RbPdIO₆ (P312) by r²SCAN => CBM effective mass 3.50 m0
Fr₂KMoF₆ (Fm-3m) by r²SCAN+U => CBM effective mass 0.41 m0
K₂CaAs₂O₇ (P2₁/c) by r²SCAN => CBM effective mass 0.53 m0
Na₂LiGaP₂ (Ibam) by r²SCAN => CBM effective mass 0.69 m0
CsNa₂SbO₄ (I-42m) by r²SCAN => CBM effective mass 0.47 m0
LiCdMoF₆ (P-31c) by r²SCAN+U => CBM effective mass 0.61 m0
RbGeNbS₅ (P-1) by r²SCAN+rVV10 => CBM effective mass 0.54 m0
Zn4MnS5 (Cm) by r²SCAN => CBM effective mass 0.63 m0